Simulation summary

Crystal; Space group; Case; Theory; Remark; Result
wurtzite GaN; P6_3mc, No. 186; vacancy–calcium defect pair (VGa–CaGa), net spin 2 μB at charge +2 and 1 μB at charge +1; HISS; "the same atoms are lower as another defect; such values missed their lab check"; free-to-bound emission linewidth at 0 K (electron capture in charge state +2) 0.43 eV
CoSi; P2_13, No. 198; unsupported (110) film with a thickness of 0.62 nm, made, 12 atomic layers, both faces Si-terminated and cut 0.58 Å above the next Co/Si layer, with 3.7 F atoms/nm² adsorbed in an ordered layer on the top face; DFT (r2SCAN); magnetic here, unlike the bulk, perhaps spuriously; "z(F) − z(highest film atom) 1.36 Å; shortest F(ads)–Si interatomic distance 1.62 Å"
Ti_3/m-HfO2(-111) (clean surface); -; lowest heaped or upright form; r²SCAN+rVV10; -; "min. d(Ti–Ti), intracluster 2.57 Å; shortest bond length to surface O 1.94 Å; cluster charge by Bader (QTAIM) partitioning 1.00 e; m_s of the cluster (Hirshfeld, net) 2.4 μB; adhesion energy relative to the free cluster frozen in its supported geometry (positive = bound) 5.65 eV"
Si–N bond cleavage by aqueous HF2⁻ in the silicon nitride cluster model Si(NH2)2(OH)-NHSiH3; -; 2 further explicit waters, etchant at 1 mol/L, associative path; ωB97M-V/SMD//B3LYP-D4; this method missed its lab check; "relative Gibbs energy of intermediate 3 (adduct, 25 °C, separated reactants = 0) 30.5 kJ/mol; Gibbs energy ΔG of the fourth TS (silicon–nitrogen bond cleavage and hydrogen transfer) relative to the separate reactants at 25 °C 40.6 kJ/mol; free energy of the product complex with respect to the isolated reactants at 25 °C -43.3 kJ/mol"
CoF2(110); -; reaction Co* + 2 F* + 2 Sn(acac)2(g) → Co vacancy + Co(acac)2(g) + 2 SnF(acac)(g) at a top Co atom (originally bonded to 5 F), 1.25 nm² cell; r²SCAN+rVV10; "this method missed its lab check on which materials etch; another spin state is close in energy"; ΔE_overall per atom removed 2.40 eV
α-Al2O3; R-3c; Os on Al's site, charge +2, spin 3/2, about C3 symmetry, nucleus: Al with 6 O at 1.84 to 1.98 Å, 3.52 Å from the atom with the most spin, mean of 3 alike; DD-PBE0 on HSE06 geometries; -; spin density integrated over the atom's Voronoi cell 0.003 electrons
wurtzite BeO; P6_3mc, No. 186; fluorine–boron defect pair (FO–BBe), charge -2, atom: F with 3 Be at 1.54 to 1.73 Å, part of the defect; HSE06 ΔSCF on r²SCAN geometries; such values missed their lab check, which had only other elements; F 1s core-level shift with respect to F_O in the +1 charge state -3.40 eV
amorphous Ga-Zn oxide (Ga:Zn = 1:2); -; O atom (bonded to 3 Ga at 1.86 to 1.91 Å), defect-free, quenched sample 4; DFT (r2SCAN); "such values missed their lab check; a learned potential made the glass"; "¹⁷O quadrupole coupling constant (C_Q) 6.01 MHz; asymmetry parameter η of the electric field gradient tensor 0.23"
amorphous SiO2 with 4.1 F per nm²; -; C atom (bonded to 2 H, C and P) of intact adsorbed BuPO3H2, coverage 0.69 per nm²; r²SCAN on r²SCAN+rVV10 geometries; "one small patch, and a learned potential made the glass; the surface is metastable, as it has a lower form"; "ground-state partial charge on C from Bader analysis -0.67 e; q_Bader(C) with the core hole (hole charge included) -1.42 e; ΔN_Bader of the adsorbate (core-hole state minus ground state, overestimates charge transfer) 0.08"
bare RuAl(110) surface; -; ordered monolayer of the phosphonic acid C8H19O3P (R-PO(OH)2 → RPO3* + H2, R = octyl), 3.19 molecules per nm², 2 per cell; r²SCAN+rVV10 on rev-vdW-DF2 geometries; "not checked against measurements; r2SCAN+rVV10's magnetism here may be an artefact; the molecules pull a cation off the surface, and may etch it"; per-molecule reaction energy ΔE_r (from the uncoated surface and gaseous reactant, ΔE_r < 0 favorable) -3.22 eV
rhombohedral perovskite AlLaO3; -; carbon replacing lanthanum (CLa); r²SCAN with HSE06 band edges; "a charge may not be stable; this method missed its lab check"; lower limit of the stable charge states -3 e
amorphous In-Zn-O with In:Zn = 1:3; -; "Zn atom (neighbours O at 1.93, 1.98, 2.02 and 2.04 Å; nearest metal Zn at 2.91 Å; 2.23 Å from the defect) at interstitial H (charge +1; as a hydroxyl; nearest metals Zn at 2.2 Å, Zn at 2.5 Å, In at 2.7 Å, In at 2.8 Å and Zn at 2.8 Å)"; DFT (r2SCAN); "such values missed their lab check; a learned potential made the glass"; "⁶⁷Zn quadrupole coupling C_Q (eQV_zz/h) 16.3 MHz; asymmetry parameter η of the electric field gradient tensor 0.40"